{"compound": "tetragonal TiSiC2", "space_group": "P-4m2, no. 115", "method": "HSE06 hybrid DFT", "computed band-gap energy [eV]": 1.64}
{"compound": "orthorhombic Mg2ZnO3", "space_group": "Immm, no. 71", "method": "DFT-LDA", "computed band-gap energy [eV]": 1.44}